compound & case & method & remark & size of the quadrupole coupling C_Q of ¹¹⁵In (mean over 5 sites where that is In) [MHz] & size of the quadrupole coupling C_Q of ¹¹⁵In (lowest of 5 sites where that is In) [MHz] & size of the quadrupole coupling C_Q of ¹¹⁵In (highest of 5 sites where that is In) [MHz] & scatter (1σ) of the size of the quadrupole coupling C_Q of ¹¹⁵In (over 5 sites where that is In) [MHz] \\
\hline
a-InGaZnO$_4$ (cooling rate 3 K/ps) & nearest metal to an H on metal at an O vacancy holding one H (charge +1) & LAK on r2SCAN geometries & such values missed their lab check, which had only other elements; a learned potential made the glass; some sites include a lasting rearrangement of the glass & 223 & 166 & 341 & 70 \\